At the HSE06+SOC level, n-type carriers in MgAlO(PO$_4$) (No. 14) shows a Seebeck coefficient at 300 K and a carrier concentration of 1e+18 cm⁻³ of -400 μV/K, a Seebeck coefficient at 300 K and a carrier concentration of 1e+19 cm⁻³ of -210 μV/K and a Seebeck coefficient at 300 K and a carrier concentration of 1e+20 cm⁻³ of -66 μV/K.

According to r2SCAN+U, FeTaO4 (P2/c) (at 300 K) has a κ$_L$ of 9.3 W/m-K, a κ$_L$ (isotopically pure) of 9.3 W/m-K, a lattice thermal conductivity at a grain size of 100 nm of 5.9 W/m-K, a lattice heat diffusivity of 3.3 mm²/s, a C$_V$ of 2.84 MJ/(m³ K) and an anharmonic linewidth/frequency (heat-capacity-weighted, %) of 1.8.

According to r²SCAN, SrAsO$_3$ (No. 1) (T = 300 K) has a κ$_L$ of 1.2 W/m-K, a κ$_L$ (isotopically pure) of 1.2 W/m-K, a lattice thermal conductivity at a grain size of 100 nm of 1.0 W/m-K, a lattice heat diffusivity of 0.61 mm²/s, a C$_V$ of 1.93 MJ/(m³ K) and an anharmonic linewidth/frequency (heat-capacity-weighted, %) of 6.5.

At the r2SCAN+rVV10 level, Ba$_3$UVS$_6$ (No. 167) (T = 600 K) shows a median heat-carrier MFP of 19 nm, a median speed of heat-carrying phonons of 2.4 km s⁻¹ and a median relaxation time τ of the heat carriers of 6.8 ps.

At the r2SCAN+U level, ZnInMoO4 (Imma) shows a root-mean-square displacement of Zn along one axis at 298 K of 0.077 angstrom, a root-mean-square displacement of In along one axis at 298 K of 0.067 angstrom, a root-mean-square displacement of Mo along one axis at 298 K of 0.062 angstrom and a root-mean-square displacement of O along one axis at 298 K of 0.074 angstrom.

At the r²SCAN level, double perovskite Ba2ScTaO6 (Fm-3m) shows a shortest Ta–O bond length of 2.00 angstrom, a shortest Sc–O bond length of 2.12 angstrom and a shortest Ba–O bond length of 2.91 angstrom.

According to r²SCAN, Sr2ScGaS5 (Cmc21) has a powder SHG coefficient of 5.31 pm/V, a maximum SHG coefficient d for parallel pump and harmonic polarizations of 7.93 pm/V and a Miller coefficient of 0.064 pm/V.

At the r²SCAN level, CuZnW2O8 (P1) (at 300 K) shows a median speed of the phonons responsible for heat conduction along the easiest heat-flow direction of 2.3 km s⁻¹ and a median phonon lifetime (heat-carrying modes, κ$_{max}$ direction) of 8.4 ps.